beta-Ga₂O₃ (C2/m, monoclinic), Zr(Ga)-N(O) associate, in its lowest form at each charge / hybrid DFT (HSE06) (remark: the pair may not be bound; the supercell may bias an open shell's anisotropy; not checked against measurements) / lowest principal value of the force dipole tensor at defect charge q = +1, Fermi level at the top of the valence band (positive when it dilates the crystal): 7.8 eV / intermediate principal value of the elastic dipole tensor (positive = expansive) for charge state +1, Fermi level at the VBM: 12.4 eV / maximum principal elastic dipole, charge +1, E_F − E_VBM = 0 (positive for expansion): 14.7 eV
hydroxylated bixbyite In₂O₃(111) with 3.4 OH per nm² in bridging sites, etch step *In + *OH + HCl(g) + H2O(g) → *In-Cl + H2O(g) + H2O(g) (HCl turning OH into H2O, with H2O as the proton's relay), 1.78 nm² cell / RPBE//r²SCAN+rVV10 (remark: not checked against measurements) / E_coads (both molecules before reaction, negative when bound): -0.19 eV / reaction energy from separated reactants to separated products: -0.85 eV / reaction energy from separated reactants to adsorbed products: -1.32 eV
diamond cubic Si, Crᵢ-In(Si) associate, net spin 4 μB at charge +1 and 5 μB at charge 0 / hybrid DFT (HSE06) (remark: such values missed their lab check) / E(q = +1, R_eq of q = 0) − E(q = +1, R_eq of q = +1): 0.09 eV / Huang–Rhys factor for lattice relaxation after the charge-state change 0 → +1, evaluated in charge state +1: 5.3 / accepting-mode phonon energy ħΩ for charge state +1, along the +1/0 configuration coordinate: 17 meV / E(q = 0, R_eq of q = +1) − E(q = 0, R_eq of q = 0): 0.09 eV / Huang–Rhys factor for lattice relaxation after the charge-state change +1 → 0, evaluated in charge state 0: 5.3 / accepting-mode phonon energy ħΩ for charge state 0, along the +1/0 configuration coordinate: 17 meV
clean m-HfO₂(1̄11), one impact of a neutral 25 eV Ar atom, incident at 30° from the normal, on a line that passes 1.97 Å from O 1.0 Å below the top and 0.48 Å from Hf 1.5 Å below the top, slab at 0 K, depths below the host's highest atom, negative above it / r²SCAN molecular dynamics (remark: one trajectory, not a mean) / projectile depth at 1.2 fs: -3.20 Å / projectile depth at 7.1 fs: -2.64 Å / projectile depth at 13 fs: -2.08 Å / projectile depth at 18.9 fs: -1.52 Å / projectile depth at 24.9 fs: -0.96 Å / projectile depth at 30.9 fs: -0.44 Å
amorphous Ga-Zn oxide (Ga:Zn = 1:2), O atom (bonded to 2 Ga and 1 Zn; 2.84 Å from the defect) at an O vacancy holding two H (charge 0; as two H on metals; the missing O was bonded to 1 Ga and 3 Zn; nearest metals Ga at 1.8 Å, Zn at 2.1 Å, Zn at 2.2 Å, Zn at 3.1 Å and Zn at 3.2 Å) / LAK on r²SCAN geometries (remark: such values missed their lab check; a learned potential made the glass; includes a lasting rearrangement of the glass) / ¹⁷O C_Q: 5.00 MHz
amorphous indium-zinc oxide (2:1 In:Zn), O atom (bonded to 4 In at 2.13 to 2.28 Å), defect-free, quenched sample 5 / r²SCAN with semicore states (remark: such values missed their lab check; a learned potential made the glass) / ¹⁷O C_Q: 2.38 MHz
O vacancy near the Al₂O₃/In-terminated InAs(001) interface, 0.4 Å into the amorphous Al2O3 from interface 1, the upper cation-terminated (001) face of InAs against Al2O3, total charge 0, reaction: the O vacancy + H2 → 2 H on its cations / DFT (r2SCAN) (remark: one path at one site in one model; the H2 is bound to the site; an end point may not be fully relaxed; may include a change elsewhere in the stack; the path dips below its start; the reactants have a lower arrangement; not checked against measurements) / energy of the initial state with respect to the neutral site plus free H₂: 0.47 eV
SrTiO₃ in the cubic Pm-3m structure with 12.5% of the Ti atoms replaced by Nb (2.1×10²¹ cm⁻³), periodic array of neutral dopants, at the undoped r2SCAN lattice, no spin-orbit coupling / LAK on r²SCAN geometries (remark: the same calculation in HSE06 missed its lab check; forms that distort the whole host were lower) / calculated change in E_g on adding as many electrons to the undoped host in jellium: 0.181 eV / optical effective mass of the undoped host with the same number of electrons added in a jellium background: 0.824 mₑ / unscreened plasma frequency of the undoped host with the same number of electrons in a jellium background: 1.87 eV
amorphous indium-gallium oxide (1:5 In:Ga), O atom (bonded to 3 Ga; 3.25 Å from the defect) at an O vacancy holding one H (charge +1; as H on metal; the missing O was bonded to 3 Ga; nearest metals Ga at 1.7 Å, Ga at 2.1 Å, Ga at 2.2 Å, Ga at 3.4 Å and Ga at 3.6 Å) / HSE06 on r²SCAN geometries (remark: such values missed their lab check; a learned potential made the glass; the structure isn't a minimum in HSE06) / ¹⁷O C_Q: -3.85 MHz
the aqueous cleavage of the Si-H bond of SiH(SiH3)2-H (a cluster model of silicon) by HF, 2 further explicit waters, etchant at 1 mol/L, an alternative to the lowest path found, direct path with no adduct / PBE0-D3(BJ)/SMD//B3LYP-D4 (remark: this method missed its lab check) / largest free energy barrier at 25 °C measured from the reactants or any preceding minimum: 120.4 kJ mol⁻¹
gas-phase protolysis TaHCp2(OH)2 + H2O → TaCp2(OH)3 + H2 / ωB97X-D3(BJ) / 298 K reaction entropy at 1 bar: -13.3 J/(mol K) / zero-point energy difference (products minus reactants): -25.8 kJ mol⁻¹
β-Si₃N₄(0001) with NH₂ and NH coverages of 6.0 and 6.0 nm⁻², band of the Hf-N stretch of NH2 bonded to Hf (one mode per cell) at the reacting site before the step N-HfCl2(NH2)* + NH3 → N-HfCl(NH2)2* + HCl (earlier: HfCl4 binds at N-H and loses Cl as HCl, then NH3 replaces the grafted group's Cl with NH2, releasing HCl), 1.5 nm² cell / r²SCAN+rVV10 / average length of the stretching bonds: 2.107 Å / Cartesian spring constant between the bonded atoms along the internuclear axis: 11.5 eV/Å²